Crystal & Space group & System & Functional & Remark & Result \\
\hline
W3MoSe12 & R-3, No. 148 & - & GAM & - & formation energy per atom 0.3 eV/atom \\
beryllium oxide (BeO) & P4_2/mnm, No. 136 & -1% uniaxial deformation along [110] & DFT-HSE06 & - & min. optical phonon freq. at Γ (imag. as negative) 190.8 1/cm \\
MgPSe & Pmn21 & - & revTPSS & - & theoretical energy gap 0.0 eV \\
NbFePtPd & I-4m2 & - & DFT-PBEsol & - & polycrystalline longitudinal sound velocity 5.240 km/s; polycrystalline shear wave velocity 2.703 km/s; Debye temperature (elastic) 370.5 K \\
SnCa3Se4 & Pm-3m, No. 221 & - & DFT-PBEsol & - & theoretical density 4.472 g/cc; mean NN distance 2.953 angstrom; lattice constant a 5.906 angstrom; average nearest-neighbor distance around Sn (CN = 6) 2.953 angstrom; average nearest-neighbor distance around Ca (CN = 6) 2.953 angstrom \\
Mg6Si2N & Fm-3m, No. 225 & - & r2SCAN-L & - & volume per atom 16 Å^3/atom \\
chalcopyrite ZnSnN2 & I-42d & - & DFT-PBEsol & without LO-TO splitting & highest Γ-point phonon frequency 638 1/cm \\
AuPSeS & P1, No. 1 & - & MACE-MPA-0+D3(BJ) (machine-learned potential) & - & Hill-averaged shear modulus GH 16.88 GPa; Young's modulus (Voigt–Reuss–Hill average) 43.92 GPa; frequency of the highest optical mode at Γ in the computed cell 560.7 1/cm; Poisson's ratio νH in the Hill approximation 0.301 \\